the gas-phase ion-pair formation e⁻ + W(O)H → WH⁺ + O⁻ + e⁻ | PBE0-D3(BJ)//ωB97X-D3(BJ) (remark: not checked against measurements) | thermochemical reaction threshold ΔE(0 K): 13.66 eV
Si0.5Ge0.5(100) (2×1) reconstruction with one Cl on each atom of the dimers, etch step (*Ge)(*Si)SiCl2 + Cl(g) → (*Si)SiCl3 + *Ge• (Cl• breaking the Si-Ge back bond, from the Si side; once the site has reacted with 1 Cl2), surface unit cell of 1.22 nm² | HSE06-D3(BJ)//r²SCAN+rVV10 (remark: this method missed its lab check on barriers; includes the strain of a crowded layer; its electronic state is in doubt; one random arrangement of the alloy; semilocal DFT tends to lower or remove radicals' barriers; the saddle covers only a later part of the step) | transition-state energy relative to the initial state of the path: -0.06 eV | max_(i<j) (Ej − Ei) along the reaction path: 0.00 eV
Ru(Me-amd)2(CO)2 adsorbed on Ru(0001) precovered with 5.0 H per nm², 1.59 nm² cell, Me-amd: N,N'-dimethylacetamidinate | r²SCAN+rVV10//rev-vdW-DF2 (remark: the same calculation in rev-vdW-DF2 missed its lab check on clean surfaces; the search may have missed a lower arrangement of the layer) | adsorption energy E_ads (negative = bound): -4.28 eV | coverage-induced change in adsorption energy from the clean surface (positive if weaker): 0.03 eV
the reaction CH3C(O)CHCCH* → CH3CCHCCH* + O* on Mo(321) | non-spin-polarized r²SCAN+rVV10//rev-vdW-DF2 (remark: the same calculation in rev-vdW-DF2 missed its lab check; these minima needn't be the lowest) | forward barrier height from the neighbouring reactant-side minimum to the transition state: 0.105 eV | reverse Ea from the product-side minimum next to the TS: 0.760 eV
(Mg, Ta) co-doped anatase TiO2 (1 Mg_Ti + 2 Ta_Ti in 16 f.u.), lowest-energy configuration in the search, zero-stress geometry, symmetry P-4m2, a ≤ b along the parent anatase axes, single-domain crystal at constant strain, 0 K | DFT (PBEsol) (remark: the same calculation in r2SCAN+rVV10 missed its lab check) | effective dielectric constant along the b axis over a ±1 MV/cm field range: 61.7 | field-induced polarization along b at 1 MV/cm: 5.38 μC/cm² | stored energy density at 1 MV/cm along the b axis: 2.65 J/cm³
the aqueous cleavage of the Si-N bond of Si(OPO(OH)2)(OH)2-NHSiH3 (a cluster model of nitride in phosphoric acid) by water, 3 further explicit waters, in pure water, associative path | LC-ωPBE-D3(BJ)/SMD//B3LYP-D4 (remark: this method missed its lab check; ωB97M-V's Si-N barriers are far below those from measured etch rates) | largest free energy barrier at 25 °C measured from the reactants or any preceding minimum: 35.3 kJ mol⁻¹ | base-10 logarithm of the per-bond Eyring rate (s⁻¹) in neat water at 25 °C: 6.6
fluorinated α-phase Al2O3(0001) with 10.2 F per square nanometre, ligand transfer F* + Hhfac → hfac* + HF, which hands hfac to a top Al atom (originally bonded to 2 O and 2 F), surface unit cell of 1.37 nm² | transition-state theory on ωB97M-V//r²SCAN+rVV10 (remark: r2SCAN+rVV10 missed its lab check on barriers; the starting site has a lower form) | common logarithm of the reaction frequency per free site in s⁻¹ at 250 °C, gas supplied at 1 Torr: 4.3 | common logarithm of the reaction frequency per free site in s⁻¹ at 350 °C, gas supplied at 1 Torr: 3.4 | log10 k_ads→TS (s⁻¹) at 150 °C, adsorbed state as reactant: 5.5 | log10 k_ads→TS (s⁻¹) at 250 °C, adsorbed state as reactant: 6.8 | log10 k_ads→TS (s⁻¹) at 350 °C, adsorbed state as reactant: 7.8
bare Rh(111) surface, C atom (bonded to H, O and 2 C) of intact adsorbed AlMe2(OiPr), surface concentration Γ = 1.01 nm⁻² | RPBE ΔSCF on r²SCAN+rVV10 geometries (remark: not checked against measurements; partly dissociated, with a bond stretched by over 18%; at best metastable, as a reacted form is lower) | core-level C 1s binding-energy shift (relative to C bonded to H, O and 2 C in gaseous AlMe2(OiPr), after adding the adsorbate-free surface's work function): -0.93 eV
a-Si3N4 with 4.3 NH2/nm² and 4.3 NH/nm², reaction HCOOH → O2CH* + H* (by O-H scission, opening one of the surface's Si-N bonds), 1.16 nm² surface unit cell | ωB97M-V//r²SCAN+rVV10 (remark: not checked against measurements; its edge-sharing tetrahedra may be unusually reactive; one patch of a glass that a learned potential made; the slab has a lower form) | reaction energy to the adsorbed products, relative to the separated reactants: -0.91 eV
H_i in a-In-Ga-Zn-O (In:Ga:Zn = 2:3:1), q = -1, hydroxyl with O–Zn = 2.05 Å and O–In = 2.16 Å, next O at 2.14 Å from H | r2SCAN meta-GGA (remark: a learned potential made the glass; this method's wavenumbers just missed their lab check) | ω(O-H), harmonic stretch: 3707 cm^-1 | bond length d(O-H): 0.968 Å | Bader charge of H: 0.57 e
gas-phase dissociation Mo(MeCp)(CO)(NO)⁺ → Mo(CO)(NO)⁺ + MeCp | ωB97M-V//ωB97X-D3(BJ) (remark: not checked against measurements; the double hybrid and the other functionals disagree; spin-contaminated) | fragmentation energy at 0 K: 4.53 eV
atomic F adsorbed on Ru/Si-terminated CsCl-type RuSi(110) | rev-vdW-DF2 | minimum bond length from adsorbed-species fluorine to surface silicon: 1.64 Å
dipolar dissociation (DD) channel e⁻ + FeF(CO) → F⁻ + [Fe(CO)]⁺ + e⁻ (gas phase) | r²SCAN-D4//ωB97X-D3(BJ) (remark: not checked against measurements) | thermochemical reaction threshold ΔE(0 K): 9.52 eV
the gas-phase dissociative electron attachment e⁻ + SiHFCl → SiFCl + H⁻ | r²SCAN-D4//ωB97X-D3(BJ) (remark: not checked against measurements) | thermochemical reaction threshold ΔE(0 K): 1.43 eV
amorphous indium gallium zinc oxide with an atomic ratio of In:Ga:Zn = 1:1:4, Zn atom (with a share of the trapped electrons; neighbours O at 1.98, 2.03 and 2.03 Å; nearest metal Zn at 2.52 Å; 1.76 Å from the defect) at an O vacancy (charge 0; the missing O was bonded to 4 Zn; nearest metals Zn at 1.5 Å, Zn at 1.8 Å, Zn at 1.9 Å, Zn at 3.2 Å and Zn at 3.3 Å) | r2SCAN meta-GGA (remark: a learned potential made the glass) | change in atomic-sphere s occupancy Δns (same atom, with the defect minus without): 0.05
Ti(NH2)(HI)I on N/Ti-terminated TiN(100) | rev-vdW-DF2 (remark: some starts fell apart, so it may be short-lived) | intramolecular Ti–N bond length of the adsorbed species: 2.02 Å | intramolecular N–H bond length of the adsorbed species: 1.02 Å
HF-mediated Si–Ge bond scission in the SiGe model cluster SiF3-GeH3 in water, associative pathway, 3 additional explicit waters, etchant concentration 1 mol/L | r²SCAN-D4/SMD//B3LYP-D4 (remark: this method missed its lab check) | free energy of the pre-reaction complex with respect to the isolated reactants at 25 °C: 30.8 kJ mol⁻¹ | ΔG‡(TS1) relative to separated reactants (Si–F formation + 2 H transfers, 25 °C): 30.0 kJ mol⁻¹ | ΔG of the first intermediate (adduct) vs. separated reactants at 25 °C: 3.4 kJ mol⁻¹ | Gibbs free energy of TS2 (Si–Ge bond cleavage) relative to the separated reactants at 25 °C: 77.9 kJ mol⁻¹ | G(INT2) − G(separated reactants) at 25 °C (bond broken, new group on the center): 59.6 kJ mol⁻¹ | TS3 free energy relative to infinitely separated reactants (Si–O bond-forming step with 2 H transfers, T = 25 °C): 62.8 kJ mol⁻¹
a 6-atom Rh cluster on bare wurtzite ZnO(10-10), lowest form found, unreacted with the surface | HSE06+D3(BJ)//r²SCAN+rVV10 (remark: the same calculation in r2SCAN+rVV10 missed its lab check; rests on an intact structure that is metastable against reacting with the surface; the program warned about an electronic state) | binding energy per atom relative to isolated adatoms (positive = bound): 1.19 eV | average energy per atom needed to remove all atoms of the cluster from the surface to vacuum as free atoms: 3.18 eV | fragmentation energy, N → 4 + 2 atoms, both fragments adsorbed: 1.57 eV
Si-terminated PtSi(011) slab (axes b < a < c) carrying adsorbed SiF2I2 | detailed balance with unit sticking on r²SCAN+rVV10//rev-vdW-DF2 (remark: the same calculation in rev-vdW-DF2 missed its lab check on binding energies) | log10(kd/s⁻¹) for desorption at 200 °C: 11.8 | log10(kd/s⁻¹) for desorption at 300 °C: 12.7 | log10(kd/s⁻¹) for desorption at 400 °C: 13.2
amorphous indium gallium zinc oxide with an atomic ratio of In:Ga:Zn = 1:1:2, O atom (bonded to 2 In and 2 Ga; 3.94 Å from the defect) at interstitial H (charge -1; as H on metal; nearest metals Ga at 1.6 Å, Ga at 2.4 Å, In at 2.4 Å, Zn at 2.5 Å and Zn at 3.2 Å) | HSE06 on r²SCAN geometries (remark: such values missed their lab check; a learned potential made the glass; usually not the lowest form at this charge) | oxygen-17 quadrupolar coupling C_Q: 1.63 MHz
amorphous hydrogenated silicon carbonitride (a-SiCN:H) containing 39 at.% hydrogen (Si36N22C28H54 model), reaction Si-CH3 + HBr → Si-Br + CH4 of one molecule with one Si-CH3 bond, at one 1.87 Å bond picked for a low product, with the attacked Si bonded to 2 N and 2 C, and the leaving C to 3 H and 1 Si at angles of 110°, 111° and 113° to the bond, before the molecule comes | r²SCAN+rVV10 (remark: the glass is a bond-switching model) | attacked-Si Bader charge: 2.95 e | atoms-in-molecules (AIM) net charge of the leaving carbon: -0.74 e
gaseous Mo(O)EtCl, name: chloro(ethyl)oxomolybdenum | ωB97X-D3(BJ) (remark: a ground state's spin is unsure) | d(Mo–O): 1.641 Å | Mo–C interatomic distance (central atom to ligand): 2.105 Å | d(Mo–Cl): 2.275 Å | C-Mo-Cl bond angle: 114 deg | C-Mo-O bond angle: 108 deg | Cl-Mo-O bond angle: 124 deg
amorphous indium gallium zinc oxide with an atomic ratio of In:Ga:Zn = 3:1:1, In atom (bonded to 4 O; to 5 O without the defect; 2.16 Å from the defect) at an O vacancy (charge 0; the missing O was bonded to 2 In and 1 Zn; nearest metals In at 1.3 Å, In at 2.2 Å, Zn at 2.8 Å, Ga at 3.2 Å and In at 3.5 Å) | r2SCAN meta-GGA (remark: not checked against measurements; a learned potential made the glass; includes a lasting rearrangement of the glass; with the core hole its sign may differ) | In 1s BE shift (initial state only) vs. mean In BE of the defect-free film: 0.18 eV | initial-state ΔBE(In 1s) vs. the same atom without the defect: 0.40 eV
gaseous SnCl2(C2H4), name: dichloro(ethylene)tin | binary-encounter-Bethe (BEB) theory on Hartree-Fock orbitals with an ωB97M-V threshold (remark: not checked against measurements) | total ionization cross section at an incident electron energy of 10 eV: 0.111 Å² | total ionization cross section at an incident electron energy of 12 eV: 0.635 Å² | total ionization cross section at an incident electron energy of 15 eV: 2.73 Å² | total ionization cross section at an incident electron energy of 20 eV: 6.42 Å² | total ionization cross section at an incident electron energy of 30 eV: 11.3 Å² | total ionization cross section at an incident electron energy of 50 eV: 14.9 Å²